DFT results

With r2SCAN, we obtain for an H atom (of a hydroxyl; nearest O at 0.974 and 2.05 Å; its O has In at 2.15 Å (which has 5 O), Zn at 2.30 Å (5 O), In at 2.42 Å (5 O)) at interstitial H (charge +1; as a hydroxyl; nearest metals Zn at 2.6 Å, In at 2.6 Å, In at 2.7 Å, Zn at 2.9 Å and Ga at 3.2 Å) in InGaZnO4 quenched into the amorphous state at 270 K ps⁻¹ (remark: such values missed their lab check, which had only other elements; a learned potential made the glass; includes a lasting rearrangement of the glass) a quadrupole coupling C_Q of ²H of 0.274 MHz and a field-gradient asymmetry η of 0.06.
Calculations on an H atom (of a hydroxyl; nearest O at 0.980 and 1.81 Å; its O has In at 2.20 Å (which has 6 O), In at 2.32 Å (6 O)) at interstitial H (charge -1; as a hydroxyl; nearest metals In at 2.5 Å, In at 2.7 Å, In at 2.8 Å, In at 3.2 Å and In at 3.3 Å) in amorphous mixed oxide of indium, gallium and zinc in the atomic proportions 4:1:1 with LAK on r²SCAN geometries (remark: such values missed their lab check, which had only other elements; a learned potential made the glass; metals trap two of the electrons, and in HSE06 such forms are almost never as stable as charge +1; includes a lasting rearrangement of the glass) yield a quadrupole coupling C_Q of ²H of 0.248 MHz and a field-gradient asymmetry η of 0.11.
With r2SCAN, we obtain for an H atom (neighbours Ga at 1.67 Å (which has 3 O), Ga at 1.75 Å (3 O); nearest O at 2.66 and 2.69 Å) at an O vacancy holding one H (charge +1; as H on metal; the missing O was bonded to 3 Ga; nearest metals Ga at 1.9 Å, Ga at 2.2 Å, Ga at 2.5 Å, Ga at 3.4 Å and Ga at 3.4 Å) in amorphous indium gallium oxide with an atomic In:Ga ratio of 1:5 (remark: such values missed their lab check, which had only other elements; a learned potential made the glass; includes a lasting rearrangement of the glass) a quadrupole coupling C_Q of ²H of 0.083 MHz and a field-gradient asymmetry η of 0.19.
Calculations on an H atom (neighbours Ga at 1.62 Å (which has 3 O), Zn at 1.87 Å (3 O); nearest O at 2.76 and 2.91 Å) at an O vacancy holding one H (charge +1; as H on metal; the missing O was bonded to 2 Ga and 1 Zn; nearest metals Ga at 1.7 Å, Zn at 2.1 Å, Ga at 2.4 Å, Zn at 3.5 Å and Zn at 3.6 Å) in amorphous mixed oxide of indium, gallium and zinc in the atomic proportions 1:1:2 with HSE06 on r²SCAN geometries (remark: such values missed their lab check, which had only other elements; a learned potential made the glass) yield a quadrupole coupling C_Q of ²H of 0.066 MHz and a field-gradient asymmetry η of 0.38.
Calculations on an H atom (of a hydroxyl; nearest O at 1.102 and 1.32 Å; its O has Ga at 1.91 Å (which has 5 O), Zn at 2.00 Å (4 O), Zn at 2.10 Å (5 O)) at interstitial H (charge -1; as a hydroxyl; nearest metals Ga at 2.3 Å, Zn at 2.4 Å, In at 2.7 Å, Zn at 2.8 Å and In at 2.9 Å) in amorphous mixed oxide of indium, gallium and zinc in the atomic proportions 5:1:3 with r2SCAN (remark: such values missed their lab check, which had only other elements; a learned potential made the glass; it may ionize in a larger cell; metals trap two of the electrons, and in HSE06 such forms are almost never as stable as charge +1; includes a lasting rearrangement of the glass) yield a quadrupole coupling C_Q of ²H of 0.058 MHz and a field-gradient asymmetry η of 0.19.
Calculations on an H atom (neighbours Ga at 1.66 Å (which has 4 O), Zn at 1.70 Å (4 O); nearest O at 2.46 and 2.56 Å) at an O vacancy holding two H (charge 0; as two H on metals; the missing O was bonded to 2 In, 1 Ga and 1 Zn; nearest metals In at 2.0 Å, In at 2.2 Å, Ga at 2.3 Å, Zn at 2.8 Å and Ga at 3.3 Å) in amorphous mixed oxide of indium, gallium and zinc in the atomic proportions 3:1:2 with HSE06 on r²SCAN geometries (remark: such values missed their lab check, which had only other elements; a learned potential made the glass; includes a lasting rearrangement of the glass) yield a quadrupole coupling C_Q of ²H of 0.088 MHz and a field-gradient asymmetry η of 0.15.
With HSE06 on r²SCAN geometries, we obtain for an H atom (neighbours In at 1.92 Å (which has 5 O), Zn at 1.92 Å (4 O); nearest O at 2.45 and 2.80 Å) at an O vacancy holding one H (charge +1; as H on metal; the missing O was bonded to 3 In and 1 Zn; nearest metals In at 2.0 Å, Zn at 2.0 Å, In at 2.3 Å, In at 2.4 Å and Ga at 3.2 Å) in amorphous mixed oxide of indium, gallium and zinc in the atomic proportions 2:1:1 (remark: such values missed their lab check, which had only other elements; a learned potential made the glass) a quadrupole coupling C_Q of ²H of 0.046 MHz and a field-gradient asymmetry η of 0.17.
Calculations on an H atom (neighbours Zn at 1.57 Å (which has 3 O), In at 2.09 Å (6 O); nearest O at 2.26 and 2.45 Å) at an O vacancy with one H 4.1 Å away (charge -1; as H on metal; the missing O was bonded to 1 In and 3 Zn; the metals nearest to the vacant site are In at 1.4 Å, Zn at 1.8 Å, Zn at 2.1 Å, Zn at 2.7 Å and Zn at 3.3 Å) in amorphous In-Zn oxide (In:Zn = 1:3) with HSE06 on r²SCAN geometries (remark: such values missed their lab check, which had only other elements; a learned potential made the glass; it may ionize in a larger cell; metals trap two of the electrons, and in HSE06 such forms are almost never as stable as charge +1) yield a quadrupole coupling C_Q of ²H of 0.066 MHz and a field-gradient asymmetry η of 0.30.